Ga2AlBSb4 (I-42m) by PET-OMAD-S (machine-learned potential) => E_f 0.05 eV atom⁻¹
BiIr2SbP2 (P21) by PET-OMat-S (machine-learned potential) => E_f -0.46 eV atom⁻¹
Pb2Ge7Si3 (P3m1) by r²SCAN+rVV10 => E_f 0.21 eV atom⁻¹
Ba4SbSe2Br (I4/mmm) by HSE => E_f -2.00 eV atom⁻¹
TiMgNa2Te4 (P2/m) by SCAN+rVV10 (remark: doubtful: it includes the strain energy of another functional's geometry) => E_f -0.90 eV atom⁻¹
Ge2TiNbO6 (R3) by r²SCAN (remark: doubtful: it includes the strain energy of another functional's geometry) => E_f -2.25 eV atom⁻¹
Zn2Zr (P-62m) by GGA-PBEsol => E_f -0.30 eV atom⁻¹; vs observed: Zn2Zr (Fd-3m): formation enthalpy -148 kJ/mol (298 K)
W2NbZrN2 (Amm2) by MACE-MPA-0 (machine-learned potential) => E_f -0.60 eV atom⁻¹
LaZn3Si (I4mm) by PET-OMat-S (machine-learned potential) => E_f -0.47 eV atom⁻¹
InBi2SbSe6 (Pm) by HSE => E_f -0.38 eV atom⁻¹
NiPtTi2Ge2 (P-4m2) by PET-OMat-S (machine-learned potential) => E_f -0.76 eV atom⁻¹
Hg3ZnTe4 (R3m) by HSE (remark: doubtful: it includes the strain energy of another functional's geometry) => E_f -0.35 eV atom⁻¹
Nb2TaZrGe2 (P4mm) by WC (remark: doubtful: it includes the strain energy of another functional's geometry) => E_f -0.51 eV atom⁻¹
PtNiCo4Fe6 (C2/m) by LDA (remark: doubtful: it includes the strain energy of another functional's geometry) => E_f 0.06 eV atom⁻¹
CsGeH3 (R3m) by r²SCAN => E_f -0.20 eV atom⁻¹
Sn2AlGaFe4 (Pmmm) by BLYP (remark: doubtful: it includes the strain energy of another functional's geometry) => E_f 0.32 eV atom⁻¹
ZnHgS2 (R3m) by r²SCAN => E_f -0.57 eV atom⁻¹
CrW2 (C2/m) by r²SCAN => E_f 0.16 eV atom⁻¹
Ni4ZrHf (F-43m) by r²SCAN => E_f -0.42 eV atom⁻¹
V2ZrN3 (R32) by GGA-PBEsol (remark: doubtful: two programs disagree under PBEsol) => E_f -1.34 eV atom⁻¹
Al2Cd3La (P6/mmm) by PET-OMat-S (machine-learned potential) => E_f -0.16 eV atom⁻¹
KC2S2 (I4/mmm) by r²SCAN => E_f -0.30 eV atom⁻¹
Al4RhCaSi2 (P4/mmm) by GGA-PBEsol => E_f -0.54 eV atom⁻¹
ZnPb3SSe3 (Amm2) by LDA => E_f -0.48 eV atom⁻¹